Formula; Space group; Case; Functional; Remark; Result
tetragonal AgY3Zn2(110); P4/mmm; 10.0 Å film; r2SCAN+SOC; -; work function 3.47 eV
beta-Sr2SiO4; P21/c; Ba substituting for Sr (8-fold site), 1 in 8; PBEsol+D3(BJ); doubtful: it includes the strain energy of another functional's geometry; substitution energy 0.51 eV
orthorhombic CoCu4Pt2(010); Immm; 7.2 Å film; PBEsol; -; "DOS near EF (about ±0.2 eV) 0.893 states/eV per atom; spin polarization ratio near the Fermi energy -57.09 %; max. atomic spin moment ms 1.966 Bohr magnetons"
monoclinic Ba8Fe3GaSe4; Cm; -; r2SCAN; -; net magnetization 0.41 μB/atom
monoclinic Cu2Pd6V; C2/m; -; PBEsol; -; computed band gap Eg 0.00 eV
Na5Cl4Br; C2/m; (110) surface, 11.4 Å film; r2SCAN; -; ionization energy 6.62 eV
trigonal Mo3Se2Te6Ti; P3m1; neutral V_Se (next to 3 Ti), 36-atom cell, from the pure elements; r2SCAN+SOC; doubtful: it includes the strain energy of another functional's geometry; ΔEf 1.12 eV
triclinic Ca5Ge3O11; P-1; P_O (site 4 of 11), 1 in 22; LDA; -; "total spin moment per cell 1 Bohr magnetons; max. atomic spin moment ms 0.813 Bohr magnetons"